Calculated properties

crystal, symmetry, case, theory, remark, result
dissociative electron attachment to gas-phase AlClBr2 yielding Cl⁻ and AlBr2, -, -, r²SCAN-D4//ωB97X-D3(BJ), not checked against measurements, thermodynamic threshold (T = 0 K) 1.22 eV
lanthanum- and yttrium-doped Pca2_1 ZrO2 with the two dopants on 3.12% and 3.12% of the cation sites respectively and 1.56% of the O sites vacant for charge compensation, -, "cell and ions relaxed to zero stress, single Zr30LaYO63 SQS cell", DFT-LDA, not checked against measurements, mean electronic dielectric constant 5.44
sixth transition state in the aqueous cleavage of the Si-N bond of Si(NH2)2F-NHSiH3 (a cluster model of silicon nitride) by NH2OH (by its O), -, "3 further explicit waters, etchant at 1 mol/L, associative path; at this point: H transfer", ωB97M-V/SMD//B3LYP-D4, -, Wiberg bond index of the Si–N bond to the leaving group 0.51; IAO net charge q(Si) of the central atom 1.79 e; intrinsic atomic orbital (IAO) charge of the departing nitrogen -1.04 e
dissociation of adsorbed CN into C and N adatoms on Rh(111) at an initial N coverage of 6.0 nm⁻², -, surface cell area 1.01 nm², harmonic transition-state theory on rev-vdW-DF2, this method missed its lab check on clean surfaces' barriers; the layer rearranges into a lower form than its reference; the layer has a lower arrangement that the search missed, "log10 of the reverse rate constant in s⁻¹ at 300 °C, per site at unit coverages -0.8"
CHCC(O)CCHCHC* fragmentation step giving CCHCHCC(C)O* + CH* on an Ir(111) slab, -, -, rev-vdW-DF2, not checked against measurements, reaction energy with each species adsorbed separately -0.26 eV
CF3COOH on fluorinated alpha-Al2O3(0001) with 15.3 bridge-bonded F per nm², -, "adsorbed without dissociation, 0.73/nm²", r²SCAN+rVV10, not checked against measurements, adsorption energy E_ads (negative = exothermic) -0.36 eV
phosphorus-doped oxide (PSG) with 1 P per 8 Si (Si32P4O74 cell), -, "reaction P-O + H2O → P-OH + H-O of one molecule with one P-O bond, at one 1.56 Å bond picked for a low transition state, with the attacked P bonded to 4 O, and the leaving O to 1 P and 1 Si at an angle of 153° to the bond, in the product", r²SCAN+rVV10, the glass is a bond-switching model, QTAIM charge of the attacked P center 3.77 e; QTAIM charge of the leaving O atom -1.51 e; Bader charge q of the O from the incoming molecule -1.45 e; transferred-H Bader charge 0.68 e
InGaZnO4, P2/m, "Li on Zn's site next to interstitial H, Ga and Zn ordered in rows, charge 0, C1 symmetry, atom: the defect's H, with 1 O and 1 Li as neighbours", DFT (r2SCAN), -, "ωE (stiffest axis, all other atoms clamped) 2941 cm^-1; Einstein-oscillator wavenumber ν̃_E for one atom vibrating along its second-stiffest axis in an otherwise rigid lattice 1195 cm^-1; lowest vibrational wavenumber from the single-atom partial Hessian (all other atoms frozen) 1015 cm^-1"